Cl-covered Si0.5Ge0.5(001)-2×1, strained to the lattice of Si (−2.0%), reaction H(g) + Cl* → HCl(g) (abstraction by a radical) at a surface Si atom, 2.36 nm² cell / transition-state theory on rev-vdW-DF2//r2SCAN+rVV10 (remark: r2SCAN+rVV10 missed its lab check on barriers; one random arrangement of the alloy) / log10 of the gas-surface reaction rate in s⁻¹ per free site at a reactant gas pressure of 1 Torr and 400 °C: 5.3 / log10 of the gas-surface reaction rate in s⁻¹ per free site at a reactant gas pressure of 1 Torr and 600 °C: 5.5
hydrogen-passivated (2×1) reconstruction of the silicon (001) surface, outside the reaction site, reaction Si2H6(g) → SiH3* + SiH3* (dissociative adsorption) at the two atoms of one dimer (bare Si and bare Si), A = 2.36 nm² per surface cell / transition-state theory on HSE06-D3(BJ)//r2SCAN+rVV10 (remark: r2SCAN+rVV10 missed its lab check on barriers) / log10 of the gas-surface reaction rate in s⁻¹ per free site at a reactant gas pressure of 1 Torr and 400 °C: 2.4 / log10 of the gas-surface reaction rate in s⁻¹ per free site at a reactant gas pressure of 1 Torr and 600 °C: 2.5 / log10 of the gas-surface reaction rate in s⁻¹ per free site at a reactant gas pressure of 1 Torr and 800 °C: 2.5 / log10 of the gas-surface reaction rate in s⁻¹ per free site at a reactant gas pressure of 1 Torr and 1000 °C: 2.6 / log10[k(400 °C)/s⁻¹], starting from the adsorbed state: 8.9 / log10[k(600 °C)/s⁻¹], starting from the adsorbed state: 9.8
a-SiO2 (4.1 F/nm²), etch step (*O)2SiF2 + CHF3(g) → (*O)SiF3 + *OCHF2 (CHF3 breaking the Si-O back bond), Si site with initial bond lengths Si-F 1.56, 1.58 Å and Si-O 1.60, 1.61 Å, breaking the 1.61 Å bond, 1.45 nm² cell / transition-state theory on rev-vdW-DF2//r2SCAN+rVV10 (remark: r2SCAN+rVV10 missed its lab check on barriers; one patch of a glass that a learned potential made; one site of one small amorphous model; the surface is metastable, as it has a lower form) / log₁₀[r(1 Torr, 25 °C)/s⁻¹] for reaction from the gas phase (r per free site): -35.6 / log₁₀[r(1 Torr, 250 °C)/s⁻¹] for reaction from the gas phase (r per free site): -19.7 / log₁₀[r(1 Torr, 600 °C)/s⁻¹] for reaction from the gas phase (r per free site): -11.0 / log base 10 of the per-second reaction rate constant of the adsorbed species at 25 °C: -29.5 / log base 10 of the per-second reaction rate constant of the adsorbed species at 250 °C: -11.9 / log base 10 of the per-second reaction rate constant of the adsorbed species at 600 °C: -2.5